Calculated properties

the 180° domain wall on (010) in polar orthorhombic (Pca21) Hf0.833Y0.083Nb0.083O2 (with the tetragonal pattern kept and the polar layers in register, one random arrangement of 216 sites) was studied in r²SCAN+rVV10, where its d_mean(Hf) inside a domain equals 2.147 Å, its d_mean(Y) inside a domain equals 2.274 Å, its d_mean(Nb) inside a domain equals 2.070 Å, its mean Hf bond length at the domain wall equals 2.147 Å, its mean Y bond length at the domain wall equals 2.362 Å and its mean Nb bond length at the domain wall equals 2.012 Å.